DFT results

Formula & Space group & Functional & Modulus of rigidity (G) [GPa] & Young modulus [GPa] \\
\hline
AcPt₂Al & P6₃/mmc, hexagonal & r2SCAN meta-GGA & 36 & 98 \\
Ba₄O₃ & Pm3̄m, cubic & r2SCAN meta-GGA & 31 & 78 \\